Simulation summary

compound  space group  case  theory  remark  result
(001)-oriented TiO₂/SnO₂ superlattice in the rutile structure  -  1 and 1 cation planes in turn, stress-free, space group Cmm2, the ideal rutile cell's axes a ≤ b  DFT (PBEsol)  the same calculation in r2SCAN+rVV10 missed its lab check; undoped rutile TiO2 comes out much too soft  soft-mode frequency ωs in the a direction 231 1/cm; soft-mode frequency ωs in the b direction 231 1/cm; soft-mode wavenumber along c 140 1/cm; soft-mode fraction of the ionic dielectric constant along a 0.33; Δε_soft/ε_ion along b 0.33; proportion of the ionic dielectric response along c arising from the soft phonon 0.43
gas-phase dissociative ionization e⁻ + ZrCp → Zr⁺ + Cp + 2 e⁻  -  -  ωB97M-V//ωB97X-D3(BJ)  not checked against measurements; a ground state's spin is unsure; an atom's spin-orbit lowering may be too small  reaction threshold energy from thermochemistry at 0 K 10.54 eV
MnP-type NiSi  -  O in an interstitial position, lowest-energy structure on the migration pathway  RPBE  a rival form or path lies close; not checked against measurements  P_min, lowest principal value of the elastic dipole tensor Pij (P > 0 for expansion) 11.2 eV; intermediate eigenvalue of the elastic dipole tensor (positive for lattice expansion) 13.8 eV; elastic dipole tensor, max. principal value (> 0 for expansion) 14.0 eV
slab model of the cubic ZrO₂ (110) surface (Fm-3m, free-standing, 8 cation layers)  -  2 H₂O adsorbed on each surface per 36 Å² cell  r2SCAN+rVV10  not checked against measurements  E_rel of the parent crystal (reference: bulk monoclinic P21/c) 138.1 meV per cation
gaseous PtOBr2  -  name: dibromooxoplatinum  PBE0-D3(BJ)//ωB97X-D3(BJ)  the singlet is spin-contaminated, so the true gap may differ much; a ground state's spin is unsure  S–T gap E_singlet − E_triplet (without ZPVE) 0.08 eV
diamond-cubic Ge  #227  vacancy–F defect pair (V(Ge)–Fᵢ), total magnetization (μB): 0 for q = +1, 1 for q = 0  DD-r2SCAN  -  (0/+1) donor level above the valence band 0.00 eV; (0/+1) donor level below the conduction band 0.70 eV
TiN  #225  Co diffusion via vacancies, N sublattice, paired with V_N, rich limits at the elemental references or the onset of spontaneous vacancy formation, other compounds not considered  RPBE on r2SCAN geometries  the same calculation in r2SCAN missed its lab check; diffusion in real samples may be far faster  activation energy of diffusion with equilibrium vacancies, Ti-rich 2.26 eV; activation energy of diffusion with equilibrium vacancies, N-rich 4.03 eV
monoclinic HfO2  P21/c  interstitial Ta, net spin 0 μB at charge +3 and 1 μB at charge +2  HSE06 hybrid DFT  the spin is unsure  (+2/+3) triple donor level above the valence band 3.38 eV; (+2/+3) triple donor level below the conduction band 2.34 eV